Calculated properties

compound & case & method & remark & result \\
\hline
an O vacancy in amorphous InGaZnO4 (cooled at 3 K/ps) & 168-atom sample no. 5 & HISS + transition-state theory with r²SCAN prefactors & a learned potential made the glass; not checked against measurements & activation energy E$_{a}$ for diffusion of the defect with charge +2 between 100 and 400 °C 1.54 eV; log10 of the diffusion pre-exponential factor D$_{0}$ in cm²/s, charge state +2, 100 to 400 °C -2.3 \\
oxygen vacancy in amorphous indium–gallium–zinc oxide (In:Ga:Zn atomic ratio 1:2:1) & model 8 (171 atoms/cell) & r²SCAN + transition-state theory & a learned potential made the glass; not checked against measurements; corrected for the glass's own relaxation & activation energy E$_{a}$ for diffusion of the defect with charge +2 between 100 and 400 °C 1.34 eV; log10 of the diffusion pre-exponential factor D$_{0}$ in cm²/s, charge state +2, 100 to 400 °C -1.5 \\
H_i defect in amorphous In-Ga-Zn oxide, cation ratio In:Ga:Zn = 1:3:6 & model 4 (154 atoms/cell) & HISS + transition-state theory with r²SCAN prefactors & a learned potential made the glass; the activation energy is too high, to judge by measurements & activation energy E$_{a}$ for diffusion of the defect with charge +1 between 100 and 400 °C 1.21 eV; log10 of the diffusion pre-exponential factor D$_{0}$ in cm²/s, charge state +1, 100 to 400 °C -1.0 \\
vacant O site in amorphous In–Ga oxide (In:Ga = 2:1) & model 6 (180 atoms/cell) & HSE06 + transition-state theory with r²SCAN prefactors & a learned potential made the glass; not checked against measurements; corrected for the glass's own relaxation & activation energy E$_{a}$ for diffusion of the defect with charge +2 between 100 and 400 °C 1.59 eV; log10 of the diffusion pre-exponential factor D$_{0}$ in cm²/s, charge state +2, 100 to 400 °C -1.2 \\
amorphous indium gallium oxide (In:Ga = 1:2 in atomic ratio) with interstitial hydrogen & model 5 (180 atoms/cell) & HSE06 + transition-state theory with r²SCAN prefactors & a learned potential made the glass; the activation energy is too high, to judge by measurements & activation energy E$_{a}$ for diffusion of the defect with charge +1 between 100 and 400 °C 1.30 eV; log10 of the diffusion pre-exponential factor D$_{0}$ in cm²/s, charge state +1, 100 to 400 °C -0.7 \\